Simulation summary

With r2SCAN, we obtain for the As4CdIn4S(11-20) surface (R3m) a valence band maximum below the vacuum level of 5.22 eV.

Calculations on InGe6Se8 (R-3) with r²SCAN+rVV10 yield a ΔE for the lowest-energy site swap of two unlike atoms of 0.32 eV.

With RPBE, we obtain for intermetallic Ta6W3Ru (P21/m) a RPBE ΔE_ads(*H) of -0.85 eV, an energy of adsorption of OH (GGA-RPBE) of -1.50 eV and a RPBE-calculated ΔE_ads(H) − ΔE_ads(OH) of 0.64 eV.

Calculations on ordered FeGa0.25Al0.75 (Pmmm) (double counting: fixed, kelvin: 600) with r²SCAN+DMFT at 600 K with a fixed double counting yield a magnetic-ion PDOS normalized to the total DOS at the poorer DMFT gap edge (0 when the gap is absent or determined by a wide band) of 0.00 %.

With r²SCAN+rVV10, we obtain for praseodymium mercury selenide (Pr4HgSe3) (I4/mmm) (remark: 4f moments left out) a net magnetic moment μ of 0.00 μ_B/atom.

Calculations on barium bismuth selenide (Ba4Bi4Se11) (Pnnm) with r²SCAN+rVV10 yield a net magnetic moment μ of 0.00 μ_B/atom.

Calculations on manganese iron zinc nitride (Mn6FeZnN2) (P4/mmm) with r2SCAN yield a ΔEf of -0.32 eV/atom.

Calculations on intermetallic Ca2Zn3Ga (Cm) with r2SCAN yield a theoretical density of 4.63 g/cm³, an energy above the lowest-energy combination of other phases of -3 meV/atom, an atomization energy per atom of 2.31 eV/atom and an electronic DOS g(EF) of 0.38 per eV per atom.

Experimentally, Pd2MnGe (Fm-3m) has a saturation moment per atom of 0.8 μB. With r2SCAN, we obtain for Heusler Pd2MnGe (Fm-3m) a net magnetic moment μ of 1.08 μ_B/atom.

Calculations on intermetallic ScGa (Cmcm) with r²SCAN+rVV10 yield a compression modulus of 85 GPa.

With r²SCAN+rVV10, we obtain for the (100) surface of MgBeSn2P4 (I-4) an E_surf of 1.07 J/m^2.

With r2SCAN, we obtain for the (010) surface plane of europium silicide (EuSi) (Cmcm) a r²SCAN adsorption energy E_ads of molecularly adsorbed N2 of -0.57 eV.

Calculations on the CGa3N3Si(013) surface (Pm) with r²SCAN+rVV10 yield an E_surf of 2.42 J/m^2.

With r²SCAN+rVV10, we obtain for intermetallic ScIn (P4/mmm) a theoretical density of 6.03 g/cm³, an energy above the lowest-energy combination of other phases of -65 meV/atom, an atomization energy per atom of 4.00 eV/atom and an electronic DOS g(EF) of 0.53 per eV per atom.

Calculations on InNbO8Te2 (Pca21) with r²SCAN+rVV10 yield a compression modulus of 85 GPa.

Calculations on AsS2 (P21) with r²SCAN+rVV10 yield a V/N of 22.7 A^3/atom.

With G0W0 from r²SCAN (with r²SCAN's spin-orbit coupling added), we obtain for strontium aluminum oxide (Sr12Al14O33) (I-4) a computed direct QP gap (G₀W₀+SOC) of 3.59 eV and a computed G0W0+SOC direct–fundamental gap difference of 0.00 eV.

With a hydrogen-like model (on r²SCAN's band mass), we obtain for Te(P) in AsBeGeP (Cc) (remark: a hydrogen-like estimate) a HSE06 trap depth of the deepest defect level, relative to the nearest band edge of 0.04 eV and a Te donor level below the conduction band minimum (HSE06) of 0.04 eV.

Calculations on La8O26Si5Sr2Zr (P1) with HSE06 yield a computed band-gap energy of 5.90 eV.

With r2SCAN, we obtain for Cu2ZnIn2S5 (C2221) a shear modulus of 29 GPa and a Young's modulus (Y) of 77 GPa.

With r²SCAN+U, we obtain for AgCoPO4 (P-1) a shear modulus of 34 GPa and a Young's modulus (Y) of 91 GPa.

Calculations on the (110) surface of Co2VAl (Fm-3m) with PET-MAD, on structures that it relaxed and DFT didn't (remark: on (110), next to Co and V) yield an E_ads(dissociated NH3, adjacent fragments, MLIP//MLIP) of -0.91 eV.

Calculations on intermetallic Pd2Sn3 (P63/mmc) with r2SCAN yield a theoretical density of 8.79 g/cm³, an energy above the lowest-energy combination of other phases of 3 meV/atom, an atomization energy per atom of 4.00 eV/atom and an electronic DOS g(EF) of 0.30 per eV per atom.

With r²SCAN, without spin-orbit coupling, at 300 K, we obtain for As12Ge8Mg8NP3 (C2) an electron effective mass for density of states calculations of 0.20 m_e and a DOS effective mass md* for holes of 0.82 m_e.